Calculated properties

| formula | space group | case | theory | remark | result |
|---|---|---|---|---|---|
| Pb4SnSe2Te3 | R-3m, No. 166 | - | HSE06 | - | cell length a 4.484 angstrom; c-axis lattice parameter 54.95 angstrom; density ρ 7.750 g/cm³; avg. NN distance rNN 3.154 angstrom; distance from tin to the closest atom in its first coordination shell 3.059 angstrom; longest Sn–neighbour distance in the first coordination sphere 3.059 angstrom |
| Zr2Ti5C3N4 | R3m, No. 160 | (0001) biaxial strain, ε = -1.2% | PET-OMat-S (machine-learned potential) | - | strain energy 4.795 meV/atom; average in-plane normal stress (+ tensile, − compressive) -6.018 GPa |
| Ba4Ni | Pm-3m | - | MACE-MPA-0 (machine-learned potential) | - | softest optical mode frequency at q = 0 (negative if unstable) 33.20 cm^-1 |
| α-tetrathiafulvalene (C6H4S4) | - | (001) biaxial strain, ε = +1.5% | r2SCAN+D3(BJ) | doubtful | me* 1.43 m_0 |